First-principles data

Ti (P6_3/mmc), randomly placed interstitial C atoms, 6.2 defects per 100 lattice sites / DFT-PBEsol / shortest C–C distance 2.97 Å / closest C···Ti contact 2.06 Å / shortest Ti–Ti distance 2.76 Å
Ir (Fm-3m), randomly placed interstitial C atoms, 2.9 defects per 100 lattice sites / DFT-PBEsol / shortest C–C distance 2.84 Å / closest C···Ir contact 1.97 Å / shortest Ir–Ir distance 2.60 Å
TiSi2 (Fddd), randomly placed C atoms on Si sites, 6.2 per 100 lattice sites, or 9% of the Si sites / DFT-PBEsol / shortest C–C distance 2.78 Å / closest C···Ti contact 2.07 Å / closest C···Si contact 1.87 Å / shortest Ti–Ti distance 2.70 Å / closest Ti···Si contact 2.40 Å / shortest Si–Si distance 2.38 Å
ZrN (Fm-3m), randomly placed C atoms on N sites, concentration 24% on the nitrogen sublattice, 12.0 per 100 sites overall / DFT-PBEsol / shortest C–C distance 3.23 Å / closest C···N contact 3.19 Å / closest C···Zr contact 2.26 Å / shortest N–N distance 3.18 Å / closest N···Zr contact 2.26 Å / shortest Zr–Zr distance 3.20 Å